First-principles data

According to r²SCAN, cubic aluminum arsenide (AlAs) in F-43m (biaxial tension, εxx = εyy, σzz = 0, z ⊥ (111)) has a bond distance r_Al–As (bond with the largest elongation, ε_biaxial = 0%) of 2.457 angstrom, a bond distance r_Al–As (bond with the largest elongation, ε_biaxial = 0.8%) of 2.470 angstrom, a bond distance r_Al–As (bond with the largest elongation, ε_biaxial = 2%) of 2.490 angstrom, a bond distance r_Al–As (bond with the largest elongation, ε_biaxial = 4%) of 2.526 angstrom, a bond distance r_Al–As (bond with the largest elongation, ε_biaxial = 6%) of 2.562 angstrom and a bond distance r_Al–As (bond with the largest elongation, ε_biaxial = 8%) of 2.601 angstrom.